According to vdW-DF2, ordered SrSb$_{2.5}$As$_{0.5}$ [Cm] has an enthalpy of mixing ΔH$_{mix}$ from the C2/m end members SrSb$_3$ and SrAs$_3$ of 10.84 meV/atom.